{"compound": "N interstitial located at the Sigma 5 (310)[001] symmetric tilt boundary in fluorite NiSi2", "system": "area per solute atom of 0.92 nm²", "method": "RPBE", "remark": "not checked against measurements; may depend strongly on the coverage; the fracture surfaces are metastable; the cut leaves faces that lie above the crystal's plain ones", "solute-induced change in the work of separation per solute atom in the Rice-Wang model, solute staying where cleavage leaves it (negative = embrittling) [eV]": 0.16}
{"compound": "Si0.5Ge0.5(100)-p(2×2) buckled dimers + 9.8 Cl/nm² (adsorbed on the bare surface)", "system": "1.23 nm² slab cell", "method": "r2SCAN+rVV10", "remark": "a rebuilt layer, which a real surface needn't reach; one random arrangement of the alloy; this method missed its lab check on level shifts", "valence band maximum of the slab's upper half relative to vacuum [eV]": -5.64, "E_LUMO − E_vac for the upper half of the slab [eV]": -4.54}
{"compound": "F⁻ attack on a SiF3-Ge(SiH3)3 cluster representing SiGe with Si–Ge bond rupture in aqueous medium", "system": "3 additional explicit water molecules, 1 M etchant, associative mechanism", "method": "ωB97M-V/SMD//B3LYP-D4", "remark": "this method missed its lab check; rough, as its top isn't a saddle; ωB97M-V's barriers for Ge and SiGe are far above those from measured etch rates", "effective activation Gibbs energy at 25 °C (maximum rise above the lowest preceding minimum, reactants included) [kJ/mol]": 26.3, "decadic logarithm of the Eyring–Polanyi rate per bond in s⁻¹ at 25 °C with etchant at 1 mol dm⁻³": 8.2, "log10 of the dilute-limit bimolecular TST rate constant per bond in M⁻¹ s⁻¹ at 25 °C": 8.2}
{"compound": "amorphous In-Ga-Zn oxide (In:Ga:Zn = 1:3:6)", "system": "Zn atom (bonded to 4 O; 3.48 Å from the defect) at interstitial H (charge -1; as H on metal; nearest metals Zn at 1.6 Å, Zn at 1.7 Å, Zn at 2.9 Å, Zn at 3.1 Å and Zn at 3.2 Å)", "method": "LAK on r2SCAN geometries", "remark": "such values missed their lab check; a learned potential made the glass; usually not the lowest form at this charge; includes a lasting rearrangement of the glass", "⁶⁷Zn C_Q [MHz]": 12.2}
{"compound": "a bilayer of GaSe-type GaInS2 (S-In-Ga-S from the bottom) on PtSe2 with its upper layer shifted 5/6 of the cell's long diagonal from AbC CbbC stacking", "system": "sites lettered from the bottom, anions in capitals, strained to a common lattice, AbC AccA is at 1/3", "method": "r2SCAN+rVV10", "remark": "not checked against measurements", "energy relative to AbC AccA stacking [meV per unit cell]": 49.73, "interlayer separation measured between the facing planes of atoms [Å]": 3.491, "change in electrostatic potential from the bottom vacuum to the top vacuum [mV]": 429.9}
{"compound": "wurtzite AlN", "space_group": "P63mc", "system": "complex of hafnium substituting for aluminum and hafnium substituting for aluminum (Hf_Al–Hf_Al), charge 0, spin 1, about Cs symmetry, nucleus: N with 3 Al at 1.84 to 1.88 Å and 1 Hf at 2.05 Å, 2.05 Å from the atom with the most spin, mean of 2 alike", "method": "DFT-HSE06", "remark": "the ground state is unsure", "¹⁴N Fermi contact hyperfine constant [MHz]": 4.52, "dipolar hyperfine coupling T of ¹⁴N (A∥ = A_iso + 2T) [MHz]": 0.98, "quadrupolar coupling constant CQ for nitrogen-14 [MHz]": -1.08, "asymmetry of the EFG tensor": 0.59, "net spin within the atom's Voronoi cell [electrons]": 0.065, "s-orbital spin population in the atom's PAW sphere [electrons]": 0.003}
{"compound": "wurtzite GaN", "space_group": "P63mc", "system": "complex of tin substituting for gallium and a nitrogen vacancy (Sn_Ga–V_N), charge +1, spin 1/2, about C1 symmetry, nucleus: Ga with 3 N at 1.92 to 1.94 Å, 3.4 Å from the atom with the most spin", "method": "DFT-HSE06", "remark": "the isotropic part lacks core polarization", "principal value of A(⁶⁹Ga) closest to zero [MHz]": 395, "intermediate-magnitude principal value of the ⁶⁹Ga hyperfine tensor [MHz]": 397, "gallium-69 hyperfine parameter along the principal axis of strongest coupling [MHz]": 485}
{"compound": "product complex of the gas-phase ligand exchange Ir(acac)(cod) + TiCl4 → Ir(cod)Cl + Ti(acac)Cl3", "system": "singlet; acac: acetylacetonate, cod: 1,5-cyclooctadiene", "method": "ωB97X-D3(BJ)", "Ti–O distance (bond formed in the reaction) [Å]": 1.89, "Mayer bond order (MBO) of the Ti–O bond created during the reaction": 1.27}